First-principles data

compound; space group; system; theory; remark; result; measured
Mg2ZnCd3Se4Te2; P1, No. 1; -; PET-OMAD-S (machine-learned potential); -; bulk elastic modulus 46 GPa; -
TlBiSe2; R3m, No. 160; -; DFT (r2SCAN); -; atomic volume 30 Å^3/atom; -
CoNi3; R-3m, No. 166; +0.8% isotropic strain within the (0001) plane; EAM (force field); -; atomic volume 11 Å^3/atom; -
chalcopyrite CuGaS2; -; -; DFT (PBEsol); -; "elastic constant C44 52.43 GPa; highest zone-center phonon frequency of the computed cell 354.9 cm⁻¹; ν_VRH 0.310; longitudinal sound velocity v_l (polycrystalline) 5.551 km/s; polycrystalline transverse sound velocity 2.913 km/s; Debye temperature (elastic) 368.1 K"; Debye temperature 356 K (single crystal)
VSnS2Se2; P-3m1, No. 164; ε_biax = +2% in the (0001) plane, all other strains zero; HSE06+D3(BJ); -; "highest spin moment of any atom 1.319 μB; E_strained − E_unstrained 8.265 meV atom⁻¹; mean in-plane stress (negative in compression) 3.066 GPa"; -
Ga2Al2P3Sb; R3m, No. 160; -; hybrid DFT (HSE06); -; atomic volume 22 Å^3/atom; -
Mg3ZnCd; Imm2, No. 44; under an applied pressure of 0.5 GPa; PET-OMat-S (machine-learned potential); without LO-TO splitting; highest phonon wavenumber at q = 0 (without LO–TO splitting) 272 cm⁻¹; -
Zr2Ta2Rh; I4/mmm, No. 139; -; DFT (LDA); -; formation energy -0.3 eV per atom; -
Al6WO12; R-3, No. 148; under an applied pressure of 2 GPa; DFT (PBEsol); -; "lowest q = 0 optical phonon frequency ν_opt (minus sign if imaginary) 188.2 cm⁻¹; orientationally averaged electronic relative permittivity ε_r,∞ 4.293; directionally averaged long-wavelength refractive index 2.072; linear birefringence (e-ray index minus o-ray index) -0.040"; -
Tl3VSe4; I-43m, No. 217; +3% isotropic strain within the (111) plane; DFT (PBEsol); -; atomic volume 29 Å^3/atom; -
Ba3SSe2; P-3m1; on the lattice of Pb3SSe2; GW (G0W0 from HSE06); -; calculated VBM–CBM gap 3.0 eV; -
TiNb4CN4; P3m1, No. 156; -; DFT (PBEsol); -; room-temperature resistivity 33 uOhm cm; -
Pt2Mo-type MoNi2; -; -; DFT (LDA); -; formation energy -0.1 eV per atom; -
RbLiCu2Br4; I222, No. 23; -; DFT (PBEsol); -; "lowest q = 0 optical phonon frequency ν_opt (minus sign if imaginary) 24.77 cm⁻¹; orientationally averaged electronic relative permittivity ε_r,∞ 3.532; directionally averaged long-wavelength refractive index 1.879"; -
1T-SnSe2; -; -; RPA@r2SCAN; -; formation energy -0.4 eV per atom; formation enthalpy -124.7 kJ/mol (298 K)
CaMgAu2Sn; I-4m2, No. 119; in the SrMgAu2Sn lattice; OFR2; -; calculated VBM–CBM gap 0.0 eV; -